Simulation summary

* Pb2BiNbO6 (P4/mmm): r2SCAN formation enthalpy -1.62 eV per atom
* Pb3ZnSe2Te2 (R-3m): BEEF-vdW (remark: doubtful: it includes the strain energy of another functional's geometry) formation enthalpy -0.38 eV per atom